In-Ga-Zn oxide (amorphous, 1:4:1 metal atomic ratio), H on metal at an O vacancy holding one H (charge +1)
functional: LAK on r²SCAN geometries
remark: such values missed their lab check, which had only other elements; a learned potential made the glass; some sites include a lasting rearrangement of the glass
size of the quadrupole coupling C_Q of ²H (mean over the 3 sites where it's bonded to 1 Ga and 1 Zn): 0.087 MHz
size of the quadrupole coupling C_Q of ²H (mean over the 3 sites where it's bonded to 1 In and 1 Ga): 0.071 MHz